Computed values

| Compound | Symmetry | System | Functional | Remark | Result |
|---|---|---|---|---|---|
| Fe6Ge2P | P-62m | (10-10) surface, 10.9 Å film | DFT (r2SCAN) | - | net magnetic moment 1.52 μB per atom |
| Cu₂Pt₃Ag₄ | Imm2 | - | MACE-MPA-0 (machine-learned potential) | - | shear modulus (Hill average) 41.66 GPa; Young's modulus (Hill average) 112.8 GPa; highest zone-centre vibration of the computed cell 170.7 cm⁻¹; energy of mixing from Pt5Ag4 and Cu5Ag4 in the I4/mmm structure -39.02 meV/atom; Poisson's ratio (Hill average) 0.355; longitudinal speed of sound in a polycrystal 3.728 km/s |
| HfZr₂TiSi₈ | Amm2 | tungsten dopant on a zirconium site, 1 out of 8 | TM | - | density of states within about 0.4 eV of the Fermi level 0.327 states/eV per atom |
| CaLaCuGa | - | (110) surface slab, thickness of about 10 Å, with substitution of the outermost Ca by Sr | hybrid DFT (HSE06) | - | density of states within about 0.2 eV of the Fermi level 0.384 states/eV per atom |
| TiNb₂Ga₂ | - | (100) surface slab, approximately 14 Å thick, indexed in the ordered unit cell, with In on the outermost Ga sites | DFT (PBEsol) | - | work function 4.19 eV |
| In₇P₂As₄Sb | P1 | neutral arsenic-on-phosphorus antisite (site 2 of 2), 42-atom cell, μi = μi(pure element) | r²SCAN+SOC | doubtful: it includes the strain energy of another functional's geometry | formation energy -0.11 eV |
| AuCu₄Sn | F4̄3m | neutral tin vacancy, supercell of 24 atoms | DFT (PBEsol) | - | density of states within about 0.4 eV of the Fermi level 0.360 states/eV per atom |
| Ba4SeTe3 | Pmmm | - | evGW@r²SCAN | - | theoretical widest gap near the Fermi level 2.814 eV; theoretical gap between filled and empty levels 2.814 eV |
| CoAg(101̄0) surface | P3̄m1 | 9.3 Å thick | hybrid DFT (HSE06) | - | net magnetic moment 1.00 μB per atom |
| ZrIrIn5 | P4/mmm | neutral Zr interstitial, 28-atom cell, from the pure elements | DFT (r2SCAN) | - | formation energy 1.27 eV |
| Ga2SiTe | I-42d | - | PET-OMat-S+D3(BJ) (machine-learned potential) | - | bulk modulus 53 GPa |
| Sr₃ZrFe₂O₉ | P3̄m1 | neutral iron vacancy, supercell of 45 atoms | HSE12s | - | net spin moment of the cell 16 μB; largest spin moment on one atom 3.514 μB |
| In₃AlN₃As | P3m1 | neutral arsenic-on-indium antisite (site 2 of 3), 32-atom cell, μi = μi(pure element) | DFT (PBEsol) | - | formation energy 2.21 eV |
| Ruddlesden-Popper strontium orthotitanate | - | tungsten dopant on a titanium site, 1 out of 9 | DFT (r2SCAN) | - | lattice constant a 3.908 Å; lattice constant c 12.55 Å; mean distance from the doped site to its 6 nearest neighbours 1.943 Å; change in volume per atom 0.704 % |
| RuIr₄ | R3̄m | - | r²SCAN+SOC | - | density of states within about 0.2 eV of the Fermi level 0.876 states/eV per atom |
| SrLaPt₂As₂ | P3̄m1 | - | DFT (PBEsol) | - | density of states within about 0.2 eV of the Fermi level 0.316 states/eV per atom; shear modulus (Hill average) 40.29 GPa; Young's modulus (Hill average) 105.7 GPa; elastic constant C11 193.5 GPa; elastic constant C12 114.2 GPa; elastic constant C13 43.28 GPa |